Simulation summary

Crystal & Space group & Method & E_form [eV/atom] \\
\hline
Hf3Zn2Ga2 & Immm & r²SCAN & -0.43 \\